Simulation summary

Task: estimate the DFT-LDA result for GeMo3C3Sn (Amm2).
Answer: electronic DOS in a window of about ±0.2 eV centered on the Fermi energy 0.394 states/eV per atom

Task: estimate the DFT (PBEsol) result for Ga4Se3STe2 (No. 8).
Answer: E_form -0.50 eV atom⁻¹

Task: estimate the MACE-MPA-0 (machine-learned potential) result for CoGa2 (No. 123).
Answer: V/N 14.8 Å³/atom

Task: estimate the DFT (PBEsol) result for Ba2WO5 (No. 62) (+3% uniaxial deformation along [001]).
Answer: V/N 15.2 Å³/atom